Computed values

## interstitial H near the interface of amorphous SiO2 on amorphous InGaZnO4 (model 2), 0.4 Å into the amorphous SiO2 from interface 2, bonded to 1 O at charge +1, bonded to 1 Zn at charge -1
HSE results
remark: one site in one model; one charge is only metastable; the H stays a proton, with its electrons on the stack's own atoms; its depth differs with its charge; this method missed its lab check
transition level above valence band of amorphous InGaZnO4 (+1/0): 4.70 eV
transition level below conduction band of amorphous InGaZnO4 (+1/0): -2.08 eV
transition level above valence band of amorphous SiO2 (+1/0): 5.45 eV
transition level below conduction band of amorphous SiO2 (+1/0): 2.02 eV